DFT results

With r2SCAN+D3(BJ), we obtain for C$_{10}$H$_{24}$Cu$_{2}$N$_{4}$O$_{8}$ (P$\bar{1}$, triclinic) (remark: not the ground state) a magnetic moment per atom of 0.0 μ_B/atom.
Calculations on Ti$_{8}$Co$_{3}$Cu$_{5}$ (P4mm, tetragonal) with GGA-PBEsol yield a magnetic moment per atom of 0.1 μ_B/atom.
With r²SCAN, we obtain for fluorite americium dioxide (+2.25% (001) biaxial strain, out-of-plane dimension fixed) a magnetic moment per atom of 1.7 μ_B/atom.
Calculations on V$_{3}$ZrS$_{3}$Se$_{5}$ (Cm, monoclinic) with HSE06+D3(BJ) yield a magnetic moment per atom of 0.3 μ_B/atom.
With DFT-LDA, we obtain for Co6Ni2SiGe3 (P3m1) a magnetic moment per atom of 0.0 μ_B/atom.
With HSE, we obtain for HfTa2TiO8 (P2/m) (at 7.5 GPa) a magnetic moment per atom of 0.2 μ_B/atom.
Calculations on an atomically thin sheet of chromium(III) oxychloride (CrOCl) with PBEsol+U yield a magnetic moment per atom of 1.0 μ_B/atom.
Calculations on TaRuPt4 (F-43m) with HSE yield a magnetic moment per atom of 0.2 μ_B/atom.
Calculations on HfZrV$_{2}$Se$_{2}$Te$_{6}$ (Pm, monoclinic) with MVS yield a magnetic moment per atom of 0.2 μ_B/atom.
Calculations on IrNi6Au (P4/mmm) (on the lattice of IrNi6Cu) with GGA-PBEsol yield a magnetic moment per atom of 0.2 μ_B/atom.
Calculations on K$_{2}$BaMnV$_{2}$O$_{8}$ (P$\bar{3}$m1, trigonal) with PBEsol+SOC yield a magnetic moment per atom of 0.4 μ_B/atom.
Calculations on scheelite gadolinium niobate (+2.4% (001) biaxial strain, out-of-plane dimension fixed) with HSE yield a magnetic moment per atom of 1.2 μ_B/atom.